Calculations on Ba4CoCuAg2N2 (I4/mmm) with HSE06 hybrid DFT yield a calculated band gap of 0.00 eV.